Compound	System	Functional	Remark	C_Q (e²qQ/h) of ⁶⁷Zn [MHz]
a-InGaZnO4 (low density, 5.24 g/cc)	Zn atom (bonded to 4 O; 3.95 Å from the defect) at an O vacancy holding two H (charge 0; as two H on metals; the missing O was bonded to 2 Ga and 2 Zn; nearest metals Ga at 1.8 Å, Zn at 2.1 Å, Ga at 2.7 Å, Zn at 2.7 Å and Zn at 3.6 Å)	LAK on r2SCAN geometries	such values missed their lab check; a learned potential made the glass; includes a lasting rearrangement of the glass	-23.7